CO2 on the wurtzite ZnO (10-10) surface, bare, adsorbed as the whole molecule, 0.75 per square nanometre / RPBE-D3//r2SCAN+rVV10 / E_ads (negative for stable adsorption): -0.80 eV
(CH3)2NNH2 adsorbed on Ru(0001) precovered with 9.8 O per nm², 1.02 nm² cell / optB88-vdW//rev-vdW-DF2 (remark: the same calculation in rev-vdW-DF2 missed its lab check on clean surfaces) / adsorption energy (negative values indicate binding): -2.07 eV / change in adsorbate binding energy from the clean surface (positive = weakened, negative = strengthened): -0.27 eV
pyrrole adsorbed on Si(111), with one H on each top Si atom, adsorbed as the whole molecule, 0.87 per square nanometre / r2SCAN+rVV10 (remark: not checked against measurements) / E_ads (negative for stable adsorption): -0.32 eV
atomic I adsorbed on Ir(111) precovered with 1.9 (Cp) per nm², 1.61 nm² cell / RPBE//rev-vdW-DF2 (remark: the same calculation in rev-vdW-DF2 missed its lab check on clean surfaces; the layer has a lower arrangement that the search missed) / adsorption energy (negative values indicate binding): -2.01 eV
AsH3 adsorbate on an unpassivated Si0.5Ge0.5(100) substrate, p(2×2) buckled-dimer reconstruction, adsorbed as the whole molecule, 0.82 per square nanometre / ωB97M-V//r2SCAN+rVV10 (remark: the same calculation in r2SCAN+rVV10 missed its lab check; one random arrangement of the alloy; at best metastable, as a reacted form is lower in r2SCAN+rVV10) / E_ads (negative for stable adsorption): -1.01 eV
adsorbed CH3 on IrAl(110) (mixed Al/Ir termination, Al precoverage 3.9 nm⁻²), slab cell with a surface area of 1.02 nm² / RPBE//rev-vdW-DF2 (remark: the same calculation in rev-vdW-DF2 missed its lab check on clean surfaces) / adsorption energy (negative values indicate binding): -2.73 eV / change in adsorbate binding energy from the clean surface (positive = weakened, negative = strengthened): -1.16 eV
Hf(NMe2)4 adsorbed on GaAs(100)-(2×2), ending in As dimers with one H each, adsorbed as the whole molecule, 0.78 per square nanometre / HSE06-D3//r2SCAN+rVV10 (remark: not checked against measurements) / E_ads (negative for stable adsorption): -1.16 eV
MoO2Cl2 on Ge(111) terminated by one Cl atom per surface Ge atom, adsorbed as the whole molecule, 0.80 per square nanometre / HSE06-D3//r2SCAN+rVV10 (remark: not checked against measurements) / E_ads (negative for stable adsorption): -0.40 eV
F2 on F-functionalized α-cristobalite SiO2(101) (4.9 F per nm²), adsorbed as the whole molecule, 0.61 per square nanometre / r2SCAN+rVV10 (remark: not checked against measurements) / E_ads (negative for stable adsorption): -0.19 eV
atomic N adsorbed on bare β-Si3N4(10-10), coverage 0.76 per nm² / r2SCAN+rVV10 (remark: not checked against measurements; a bond of the surface opens) / E_ads (negative for stable adsorption): -4.20 eV / E_ads (vs. ½ N2): 0.59 eV
SiClF3/HfSi(210) adsorption system (Si-terminated surface, crystal axes chosen so that b < c < a) / rev-vdW-DF2 (remark: this method missed its lab check) / adsorption energy (negative values indicate binding): -0.44 eV / formation energy with HF(g), SiH4(g), HCl(g) and H2(g) as reference species: -5.08 eV
atomic F on F-precovered Rh(111) (11.9 F/nm²), slab cell with a surface area of 1.01 nm² / optB88-vdW//rev-vdW-DF2 (remark: the same calculation in rev-vdW-DF2 missed its lab check on clean surfaces) / adsorption energy (negative values indicate binding): -2.31 eV / change in adsorbate binding energy from the clean surface (positive = weakened, negative = strengthened): 1.43 eV